CsRbMg2Bi2 [P4mm] by DFT-PBEsol => electron effective mass m* 0.07 mₑ
YWN3 [Ama2] by DFT-PBEsol => calculated E_gap 1.40 eV
Ti4Ni4In2BiSb [I-4] by DFT-r2SCAN (remark: without LO-TO splitting) => ω_max(Γ) 261 cm⁻¹
Hf3SSe2Te3 [P3m1] by HSE06+D3(BJ) => average volume per atom 25.4 A^3/atom